Calculated properties

| Crystal | Space group | Functional | Sc 3d PDOS per atom integrated over occupied states | Occupied Sc 3d band centre relative to E_F [eV] | Zr 4d PDOS per atom integrated over occupied states | Occupied Zr 4d band centre relative to E_F [eV] |
|---|---|---|---|---|---|---|
| ZrMg5Sc4 | P4/mmm, #123 | r²SCAN | 2.1 | -0.91 | 3.6 | -1.14 |